{"compound": "shorted metal-ferroelectric-metal structure of Pca2_1 Hf₀.₅Zr₀.₅O₂(001) with Cu(111) as top and bottom electrodes", "system": "8 cation planes thick, ordered alloy, fcc Cu strained to fit the film, abrupt single-domain model, polarization counted from cubic fluorite, polarized from bottom to top, with one O moved from the film's outermost layer into the electrode at the bottom interface, one per 79 Å², neutral cell, planes counted from the interface that the polarization points away from", "method": "r²SCAN+rVV10", "remark": "not checked against measurements; the moved atom left the layer that it was put in", "change in band position relative to the Fermi level in cation plane 7 on introducing the defect [eV]": 0.04, "change in band position relative to the Fermi level in cation plane 8 on introducing the defect [eV]": 0.02}
{"compound": "short-circuited metal-insulator-metal stack (metal: Pt(111), insulator: wurtzite Al₀.₆₇Sc₀.₃₃N(0001))", "system": "8 cation planes thick, ordered alloy with zigzag chains of the rarer cation, fcc Pt strained to fit the film, abrupt single-domain model, polarized from bottom to top, with one N vacancy in the layer of cation plane 5 from the bottom, one per 55 Å², neutral cell, planes counted from the interface that the polarization points away from", "method": "r²SCAN+rVV10", "remark": "not checked against measurements", "change in band position relative to the Fermi level in cation plane 7 on introducing the defect [eV]": -0.36, "change in band position relative to the Fermi level in cation plane 8 on introducing the defect [eV]": -0.16}